Calculated properties

Task: estimate the GGA-PBEsol result for Nb5RuSiGe (#25) (1/1 superlattice).
Answer: ΔE_f -0.47 eV/atom

Task: estimate the r²SCAN result for calcium copper zinc germanide (Ca2CuZn4Ge3) (#115).
Answer: ΔE_f -0.37 eV/atom